DFT results

Q: What does PBEsol give for WTi3O8 (C2/m) (+2% biaxial strain in the (001) plane, other dimensions held)?
A: The electronic DOS in a window of about ±0.4 eV centered on the Fermi energy is 0.564 states/eV per atom.

Q: What does PBEsol give for Sn6Cu5Au (P-3m1) (+1.5% uniaxial strain parallel to [0001])?
A: The electronic DOS in a window of about ±0.4 eV centered on the Fermi energy is 0.324 states/eV per atom, the E_strained − E_unstrained is 1.617 meV/atom and the σ_uniaxial (tensile > 0) is 1.978 GPa.

Task: estimate the SCAN result for MoTiN2 (P3m1) ((10-10) biaxial strain, ε_∥ = -4.5%, ε_⊥ = 0).
Answer: electronic DOS in a window of about ±0.4 eV centered on the Fermi energy 0.363 states/eV per atom

Task: estimate the PBEsol result for Ni4Pt3Ge3Si (P3m1) ((0001) biaxial strain, ε_∥ = +1.6%, ε_⊥ = 0).
Answer: electronic DOS in a window of about ±0.4 eV centered on the Fermi energy 0.469 states/eV per atom, E_strained − E_unstrained 8.808 meV/atom and ⟨σ_∥⟩ (tension positive) 6.239 GPa

Q: What does LDA (VWN) give for CrSe2 (Fd-3m)?
A: The electronic DOS in a window of about ±0.4 eV centered on the Fermi energy is 0.675 states/eV per atom, the spin polarization around the Fermi energy is 68.28 % and the maximum spin magnetic moment on a single atom is 2.300 μB.

Task: estimate the GFN1-xTB (tight binding) result for Ge11C (P3m1) ((0001) in-plane biaxial strain of +0.8%).
Answer: electronic DOS in a window of about ±0.4 eV centered on the Fermi energy 0.148 states/eV per atom, E_strained − E_unstrained 1.456 meV/atom and ⟨σ_∥⟩ (tension positive) 1.193 GPa

Q: What does r2SCAN give for Pb3Sn3C4Ge2 (P3m1) (external pressure of 1.5 GPa)?
A: The electronic DOS in a window of about ±0.4 eV centered on the Fermi energy is 0.183 states/eV per atom.

Task: estimate the PBEsol result for Al9Co2Eu (P6/mmm) (remark: doubtful).
Answer: electronic DOS in a window of about ±0.4 eV centered on the Fermi energy 0.459 states/eV per atom and spin polarization around the Fermi energy 52.44 %